Simulation summary

When the etch step (*O)2SiF2 + HF(g) + NH3(g) → (*O)SiF3 + *OH + NH3(g) (HF breaking the Si-O back bond, with NH3 as the proton's relay; once the site has reacted with 1 HF) on a-SiO₂ with 4.1 OH/nm² (initial bond lengths at one Si site: Si–F 1.57 and 1.58 Å, Si–O 1.59 and 1.61 Å, cell area 1.45 nm²) is calculated with ωB97M-V//r2SCAN+rVV10 (remark: not checked against measurements; one patch of a glass that a learned potential made; one site of one small amorphous model; the surface is metastable, as it has a lower form), the total adsorption energy of both molecules before reaction, negative if bound is -1.63 eV, the energy of reaction between the separated reactants and the separated products is -0.60 eV, the reaction energy to the adsorbed products, referenced to the separated reactants, excluding desorption is -1.15 eV and the desorption energy (E_des) of the gas-phase product is 0.55 eV.